When the reaction Ru(dmpd)2* → Ru(CH3C(CH)CHC(CH2)CH3)(dmpd)* + H* on Ru(10-15) precovered with 5.9 O per nm² (1.69 nm² cell, dmpd: 2,4-dimethylpentadienyl) is calculated with rev-vdW-DF2 (remark: this method missed its lab check on clean surfaces' barriers; the layer rearranges into a higher form than its reference, and a lower one may exist; the search may have missed a lower arrangement of the layer; it binds differently on the clean surface), the change in transition-state energy from the clean surface, with both energies relative to the gas is 2.34 eV.
We ran rev-vdW-DF2 on the reaction HCOOH* → COOH* + H* on Mo(110) precovered with 1.7 C6H6 per nm² (1.75 nm² cell) (remark: this method missed its lab check on clean surfaces' barriers; the barrier may be too high, as the path starts above the reactants' lowest state; the clean surface's cell may differ in width) and found that its change in transition-state energy from the clean surface, with both energies relative to the gas is -0.07 eV.
When the reaction Rh(MeCp)(chd)* → Rh(cyclo[CH2CHCHCHCHCH])(MeCp)* + H* on Rh(211) precovered with 11.2 H per nm² (1.78 nm² cell, chd: 1,3-cyclohexadiene) is calculated with rev-vdW-DF2 (remark: this method missed its lab check on clean surfaces' barriers; the barrier may be too low, as DFT didn't follow the whole path; DFT didn't follow the whole path; the clean surface's value is doubtful; it binds differently on the clean surface), the change in transition-state energy from the clean surface, with both energies relative to the gas is 0.91 eV.
We ran r2SCAN+rVV10//rev-vdW-DF2 on the reaction Ir(CH2CHCH2)3* → Ir(CH2CHCH2)2(CH2CHCH)* + H* on Ir(211) precovered with 7.7 O per nm² (1.82 nm² cell) (remark: the same calculation in rev-vdW-DF2 missed its lab check on clean surfaces' barriers; it binds differently on the clean surface) and found that its change in transition-state energy from the clean surface, with both energies relative to the gas is 3.78 eV.
We ran rev-vdW-DF2 on the reaction Ni(CH2CHCH2)(Cp)* → Ni(CH2CHCH2)* + (Cp)* on Si-terminated NiSi2(111) precovered with 7.8 Cl per nm² (in-plane cell area 1.15 nm²) (remark: this method missed its lab check on clean surfaces' barriers; the surface itself rearranges; the layer rearranges into a higher form than its reference, and a lower one may exist; DFT didn't follow the whole path; it binds differently on the clean surface; the clean surface's value is doubtful) and found that its change in transition-state energy from the clean surface, with both energies relative to the gas is 3.24 eV.
When Al(C2H5)3* → Al(C2H5)2* + C2H5* on the (111) face of Al3Sc, Al/Sc-terminated, with 2.5 acac nm⁻² preadsorbed (2.03 nm² cell, acac: acetylacetonate) is calculated with RPBE//rev-vdW-DF2 (remark: the layer rearranges into a higher form than its reference, and a lower one may exist; the clean surface's cell may differ in width), the change in transition-state energy from the clean surface, with both energies relative to the gas is 1.96 eV.
We ran RPBE//rev-vdW-DF2 on decomposition of SiH3Cl* to SiH2Cl* + H* on Ni/Si-terminated NiSi(111) preloaded with 1.9 (Cp)/nm² (in-plane cell area 1.54 nm²) (remark: the surface itself rearranges; it binds differently on the clean surface; the clean surface's cell may differ in width; the clean surface's value is doubtful) and found that its change in transition-state energy from the clean surface, with both energies relative to the gas is -0.08 eV.
When the reaction Ni(CH2CHCH2)2* + H* → Ni(CH2CHCH2)* + CH3CHCH2* on Ni-terminated δ-Ni2Si(100) (axes b < a < c) precovered with 7.6 H per nm² (1.05 nm² cell) is calculated with optB88-vdW//rev-vdW-DF2 (remark: the same calculation in rev-vdW-DF2 missed its lab check on clean surfaces' barriers; the layer rearranges into a higher form than its reference, and a lower one may exist; it binds differently on the clean surface), the change in transition-state energy from the clean surface, with both energies relative to the gas is 0.58 eV.
We ran r2SCAN+rVV10//rev-vdW-DF2 on Co(CH2CHCH2)(CO)3* dissociation to Co(CH2CHCH)(CO)3* + H* on the (111) face of Si-terminated CoSi2 carrying 6.1 CH2CHCH2 per nm² (in-plane cell area 1.49 nm²) (remark: the same calculation in rev-vdW-DF2 missed its lab check on clean surfaces' barriers; the surface itself rearranges; it binds differently on the clean surface) and found that its change in transition-state energy from the clean surface, with both energies relative to the gas is 2.56 eV.
We ran r2SCAN+rVV10//rev-vdW-DF2 on the reaction H2* + Cl* → HCl* + H* on Al-terminated Al3Ta(110) precovered with 8.6 Cl per nm² (in-plane cell area 1.4 nm²) (remark: the same calculation in rev-vdW-DF2 missed its lab check on clean surfaces' barriers; the layer has a lower arrangement that the search missed; the surface itself rearranges; may include a further rebuilding of the surface) and found that its change in transition-state energy from the clean surface, with both energies relative to the gas is 0.89 eV.
We ran rev-vdW-DF2 on the reaction AlH3(N(CH3)3)* → AlH3* + N(CH3)3* on Al/Ni-terminated NiAl(110) precovered with 0.6 iPr-amd per nm² (1.64 nm² cell, iPr-amd: N,N'-diisopropylacetamidinate) (remark: this method missed its lab check on clean surfaces' barriers; only an estimate, as no saddle converged; the clean surface's cell may differ in width; the clean surface's value is doubtful) and found that its change in transition-state energy from the clean surface, with both energies relative to the gas is -0.12 eV.
When the reaction SiH3Cl* → SiH2Cl* + H* on Si-terminated TaSi2(10-12) precovered with 15.7 F per nm² (1.53 nm² cell) is calculated with r2SCAN+rVV10//rev-vdW-DF2 (remark: the same calculation in rev-vdW-DF2 missed its lab check on clean surfaces' barriers; the layer has a lower arrangement that the search missed; the surface itself rearranges; counts from the reactant's rearranged layer; the top may be too high, as its layer is in a higher form than the reactant's; the search may have missed a lower arrangement of the layer; may include a further rebuilding of the surface; the saddle is mainly another motion than the bond's breaking; it binds differently on the clean surface), the change in transition-state energy from the clean surface, with both energies relative to the gas is 1.57 eV.
We ran RPBE//rev-vdW-DF2 on the Si2H6* → 2 SiH3* step on the Si-terminated Mo3Si(110) surface at a precoverage of 3.7 N(CH3)2 per nm² (in-plane cell area 1.35 nm²) (remark: the layer rearranges into a higher form than its reference, and a lower one may exist; the search may have missed a lower arrangement of the layer; the clean surface's value is doubtful; the top lies below the separated reactants or products) and found that its change in transition-state energy from the clean surface, with both energies relative to the gas is 0.65 eV.
We ran rev-vdW-DF2 on the reaction SiH3Cl* → SiH2Cl* + H* on Si-terminated PtSi(011) (axes b < a < c) precovered with 3.8 CH3 per nm² (in-plane cell area 1.58 nm²) (remark: this method missed its lab check on clean surfaces' barriers; it binds differently on the clean surface) and found that its change in transition-state energy from the clean surface, with both energies relative to the gas is -0.14 eV.
When the elementary step SiH3CH3* → SiH2CH3* + H* on the Rh-precovered (20.2 per nm²) Si-terminated RhSi(011) surface of MnP type, axes b < a < c (in-plane cell area 1.58 nm²) is calculated with RPBE//rev-vdW-DF2 (remark: the saddle has no imaginary mode on a rigid slab; the saddle is mainly another motion than the bond's breaking; further bonds break past the saddle; it binds differently on the clean surface), the change in transition-state energy from the clean surface, with both energies relative to the gas is -0.63 eV.
When the reaction Si3H8* → SiH3SiH2SiH2* + H* on Si-terminated IrSi(011) (axes b < a < c) precovered with 7.6 Si per nm² (1.57 nm² cell) is calculated with rev-vdW-DF2 (remark: this method missed its lab check on clean surfaces' barriers; it binds differently on the clean surface; the clean surface's value is doubtful), the change in transition-state energy from the clean surface, with both energies relative to the gas is 0.45 eV.
We ran optB88-vdW//rev-vdW-DF2 on the reaction Ti(N(CH3)2)2Cl2* → Ti(N(CH3)2)Cl2* + N(CH3)2* on Al-terminated Al3Ti(110) precovered with 17.9 Ti per nm² (1.4 nm² cell) (remark: the same calculation in rev-vdW-DF2 missed its lab check on clean surfaces' barriers; the surface itself rearranges; the program warned about an electronic state) and found that its change in transition-state energy from the clean surface, with both energies relative to the gas is -4.04 eV.
We ran r2SCAN+rVV10//rev-vdW-DF2 on the reaction SiH4* → SiH3* + H* on Si-terminated tetragonal WSi2(112) precovered with 14.5 O per nm² (1.24 nm² cell) (remark: the same calculation in rev-vdW-DF2 missed its lab check on clean surfaces' barriers; the layer has a lower arrangement that the search missed; the barrier may be too high, as the path starts above the reactants' lowest state; the surface itself rearranges; the layer rearranges into a higher form than its reference, and a lower one may exist; may include a further rebuilding of the surface; it binds differently on the clean surface) and found that its change in transition-state energy from the clean surface, with both energies relative to the gas is 1.73 eV.
We ran rev-vdW-DF2 on Si2Cl6* → SiCl2SiCl3* + Cl* on Co/Si-terminated CoSi(100) with 1.9 EtCp/nm² preadsorbed (in-plane cell area 1.56 nm²) (remark: this method missed its lab check on clean surfaces' barriers; the clean surface's cell may differ in width) and found that its change in transition-state energy from the clean surface, with both energies relative to the gas is 0.23 eV.
We ran r2SCAN+rVV10//rev-vdW-DF2 on dissociation of adsorbed SiHCl3 into SiCl3* and H* on Si-terminated MoSi2(112) (tetragonal phase) bearing 1.8 C6H6 per nm² (in-plane cell area 1.65 nm²) (remark: the same calculation in rev-vdW-DF2 missed its lab check on clean surfaces' barriers; only an estimate, as no saddle converged; the clean surface's cell may differ in width) and found that its change in transition-state energy from the clean surface, with both energies relative to the gas is -0.20 eV.
When the reaction TiI4* → TiI3* + I* on Al-terminated γ-TiAl(110) precovered with 8.8 CH3 per nm² (1.37 nm² cell) is calculated with r2SCAN+rVV10//rev-vdW-DF2 (remark: the same calculation in rev-vdW-DF2 missed its lab check on clean surfaces' barriers; the layer has a lower arrangement that the search missed; the surface itself rearranges; the energy of spin polarization is rev-vdW-DF2's; counts from the reactant's rearranged layer; the search may have missed a lower arrangement of the layer; may include a further rebuilding of the surface; the layer is metastable; the slab's lower magnetic state isn't used; it binds differently on the clean surface; DFT didn't follow the whole path; the clean surface's value is doubtful), the change in transition-state energy from the clean surface, with both energies relative to the gas is 0.55 eV.